Simulation summary

amorphous InGaZnO4 (cooled at 3 K/ps), O atom (bonded to 1 In, 1 Ga and 1 Zn at 1.86 to 2.09 Å), defect-free, quenched sample 1 | r²SCAN (remark: such values missed their lab check; a learned potential made the glass) | ¹⁷O quadrupolar coupling constant C_Q 4.95 MHz | quadrupole asymmetry parameter η 0.40
diamond-cubic Ge (space group Fd-3m), interstitial F next to interstitial H, at the measured lattice, charge 0, C3v symmetry, local vibrational mode: the 3rd highest of 3, a bend or wag of H across its bonds to Ge and Ge, 2-fold degenerate | GGA-PBEsol (remark: the structure may be metastable in r2SCAN) | harmonic frequency calculated in the 64-atom host supercell with one k-point 351 cm-1
elementary step Ta(CH3)Cl2* + * → Ta(CH3)Cl* + Cl* on Al3Ta(110) with Al termination | RPBE//rev-vdW-DF2 (remark: this method puts whole depositions too far uphill) | reaction energy relative to isolated adsorbed species, without coadsorbate interactions -0.02 eV
AlMe2(OiPr) adsorbed on bare Ta(110), coverage 0.81 per nm², intact | r2SCAN+rVV10 (remark: at best metastable, as a reacted form is lower in r2SCAN+rVV10) | shortest Al_ads–Ta_surf bond distance 2.81 Å | shortest C_ads–Ta_surf bond distance 2.46 Å | shortest H_ads–Ta_surf bond distance 2.17 Å | shortest O_ads–Ta_surf bond distance 2.05 Å | largest Al-O bond length change upon adsorption 0.169 Å | largest Al-C bond length change upon adsorption 0.126 Å
amorphous phase of HfAl2O5, reaction Hf-O + H2O → Hf-OH + H-O of one molecule with one Hf-O bond, at one 2 Å bond picked as typical, with the attacked Hf bonded to 7 O, and the leaving O to 1 Al and 2 Hf at angles of 103° and 121° to the bond | r2SCAN+rVV10 (remark: this method missed its lab check on reaction energies; a learned potential made the glass; other bonds change too; the search is unsure in glasses with a metal; the attacked bond doesn't fully break) | net reaction energy E_rxn (reference: molecule in vacuum and empty glass matrix, negative values favorable) 0.01 eV
transition state for conversion of SiH2Cl2 and H2O2 into SiH2ClOOH and HCl by homogeneous vapor-phase protonolysis, singlet path | ωB97X-D3(BJ) | forming H–Cl bond length 1.66 Å | Mayer bond order of the forming H-Cl bond 0.41
4H-silicon carbide (space group P63mc, No. 186), P substitutional on Si next to a C interstitial, 4H polytype, charge +1, Cs symmetry, local vibrational mode: the 3rd highest of 4, an asymmetric Si-C-Si stretch | r²SCAN (remark: the ground state's spin is unsure; may lie within the host's longitudinal optical band) | harmonic frequency ω 1007 cm-1 | harmonic frequency with ¹³C substituted for ¹²C at the defect C atom 978 cm-1
a-Ga-Zn-O (cation ratio Ga:Zn = 1:1), O atom (bonded to 2 Ga and 1 Zn; to 2 Ga and 2 Zn without the defect; 3.19 Å from the defect) at interstitial H (charge -1; as a hydroxyl; nearest metals Ga at 2.5 Å, Ga at 2.5 Å, Zn at 2.5 Å, Zn at 2.6 Å and Zn at 2.8 Å) | HSE06 on r2SCAN geometries (remark: such values missed their lab check; a learned potential made the glass; metals trap two of the electrons, and in HSE06 such forms are almost never as stable as charge +1) | ¹⁷O quadrupolar coupling constant C_Q 4.76 MHz
interstitial H near the interface of amorphous SiO2 on amorphous InGaZnO4 (model 2), 0.8 Å into the amorphous InGaZnO4 from interface 2, bonded to 1 O at charge +1, bonded to 1 Ga + 1 In at charge -1 | HSE (remark: one site in one model) | net spin moment of the cell at charge +1 0.00 Bohr magnetons | shortest interatomic distance from the H atom to a bonded neighbour, O, charge state +1 0.965 Å | q_IAO(H), charge state +1 0.40 e
gas-phase dissociative ionization e⁻ + IrCp(CO)(PMe3) → IrCp(CO) + PMe3⁺ + 2 e⁻ | B2GP-PLYP-D3(BJ)//ωB97X-D3(BJ) (remark: not checked against measurements; a ground state's spin is unsure) | thermodynamic threshold energy at 0 K 11.21 eV
one HCl molecule interacting with a free-standing graphene sheet with a naphthalene-shaped ten-atom vacancy whose 8 edge atoms are each bonded to one H atom, in its physisorption well | r2SCAN+rVV10 | closest Cl(molecule)···H(sheet) contact 2.96 Å | Cl-H bond length in the molecule 1.288 Å | greatest distance by which a membrane atom is displaced 0.60 Å | total spin magnetic moment 0.00 Bohr magnetons
Si–N bond rupture upon HCl attack on the silicon nitride model compound Si(NH2)2(OH)-NHSiH3 in aqueous media, 3 further explicit waters, etchant at 1 mol/L, its parts already together, associative path | PBE0-D3(BJ)/SMD//B3LYP-D4 (remark: this method missed its lab check) | Int3 adduct free energy vs. free reactants (25 °C) 9.0 kJ mol⁻¹ | Gibbs energy of the fourth transition state relative to the separated reactants (Si-N breaks and Si-Cl breaks, 25 °C) 20.9 kJ/mol | product-complex free energy at 25 °C, referenced to the free reactants -41.5 kJ mol⁻¹
amorphous Al2O3 at zero adsorbate coverage, ligand transfer O* + BF3 → O-BF2* + F*, which hands F to a top Al atom (originally bonded to 3 O), 1.11 nm² cell | ωB97M-V//r2SCAN+rVV10 (remark: not checked against measurements; one patch of a glass that a learned potential made) | adsorption energy of the unreacted molecule (negative = exothermic) -1.70 eV | ΔE from the separated reactants to the product -2.34 eV
Al5W (space group P6322), interstitial W | RPBE + dilute-defect thermodynamics (remark: not checked against measurements; a host atom left its site as it relaxed; may depend on the cell's size) | effective defect formation energy in the stoichiometric compound at low temperature 5.65 eV
pair of neutral Ga and Cd atoms in vacuum, lowest electronic state found, relative to the separate atoms | scalar-relativistic Hartree-Fock (remark: not checked against measurements) | interatomic potential at 2.2 Å 1.569 eV | interatomic potential at 2.4 Å 0.753 eV | interatomic potential at 2.6 Å 0.363 eV
amorphous In-Ga-Zn oxide (In:Ga:Zn = 1:3:2), O atom (bonded to 1 In and 2 Ga; 2.68 Å from the defect) at an O vacancy holding two H (charge +2; as one H on metal and a hydroxyl; the missing O was bonded to 2 In and 1 Ga; nearest metals Ga at 1.9 Å, In at 2.1 Å, In at 2.2 Å, Ga at 3.2 Å and Ga at 3.2 Å) | LAK on r2SCAN geometries (remark: such values missed their lab check; a learned potential made the glass) | ¹⁷O quadrupolar coupling constant C_Q 5.11 MHz
Si dangling bond with two Si and one O back bonds near the Si(001)/SiO2 interface, 1.2 Å into the Si from interface 1, total charge 0, reaction: Si• + NH3 → Si-NH2 + H | r2SCAN + transition-state theory with a kT/h prefactor (remark: one path at one site in one model; the released atom ends up bonded, not free; an end point may not be fully relaxed; more than one step, with one saddle converged; not checked against measurements) | log10(kf/s⁻¹) with zero-point energy correction at 125 °C 8.3 | log10(kf/s⁻¹) with zero-point energy correction at 400 °C 10.4
gaseous BH2Ph, name: phenylborane | ωB97M-V without VV10//ωB97X-D3(BJ) | net dipole moment 1.58 D
the aqueous cleavage of the Si-N bond of Si(OH)3-NHSi(CH3)3 (a cluster model of SiCN) by HF, 3 further explicit waters, etchant at 1 mol/L, associative path | PBE0-D3(BJ)/SMD//B3LYP-D4 (remark: this method missed its lab check; ωB97M-V's Si-N barriers are far below those from measured etch rates) | ΔG‡ at 25 °C (maximum rise in G from the reactants or any prior minimum) 28.0 kJ mol⁻¹ | common logarithm of the transition-state theory (TST) rate per bond per second in 1 molar etchant at 25 °C 7.9
Si2H6/AlN(0001) with NH2 and NH3 on the top-layer Al atoms in a 3:1 ratio, coverage 1.00 per nm², intact | r2SCAN+rVV10 (remark: the slab has an unscreened polarization field; some Bader basins are ill defined) | total Bader charge summed over the adsorbate atoms, net of nuclear charge -0.01 e
N on O's site with added F near the interface of amorphous Al2O3 on amorphous InGaZnO4, 6.5 Å into the amorphous InGaZnO4 from interface 1 | HSE (remark: one site in one model; includes a wider rearrangement of the stack; an unsure charge correction; its depth differs with its charge; not checked against measurements) | DFT reaction energy of passivation against F2 molecules, EF at mid-gap in amorphous InGaZnO4 (negative values exothermic) -3.63 eV | energy change on passivation from HF, evolving 1/2 H2, with the Fermi level at midgap of amorphous InGaZnO4 (exothermic < 0) -0.73 eV
a free-standing (101) film of 8 cation layers cut from polar orthorhombic (Pca21) Hf0.5Zr0.5O2, polar axis c, Hf and Zr in alternate planes, at +3% biaxial strain, bare | r2SCAN+rVV10 (remark: not checked against measurements) | bulk energy difference ΔE (equally strained parent crystal minus unstrained monoclinic P21/c) 102.6 meV per cation
chlorine in place of oxygen in a stack of (010)-oriented monoclinic HfO2 between (110)-oriented tungsten electrodes with 5.6 additional oxygen atoms per square nanometer, 2.1 Å from the electrode's outer plane at interface 1, at a site bonded to 2 Hf + 2 W, 9.4×10¹³ per cm² | r²SCAN (remark: one site in one model; the defect moves or rebonds away from this site; includes another atom's leaving its site; includes a wider rearrangement of the stack; only its sign was checked against measurements) | change in the barrier to electrons at the gate electrode (positive when the effective work function goes up) -0.25 eV
Mo(NH2)I4* + H* → Mo(NH2)I3* + HI* on the Mo/N-terminated β-Mo2N(001) surface | rev-vdW-DF2 (remark: this method puts whole depositions too far uphill; the program warned about an electronic state; close to its periodic image, so may depend on the cell's size) | reaction energy relative to isolated adsorbed species, without coadsorbate interactions 1.04 eV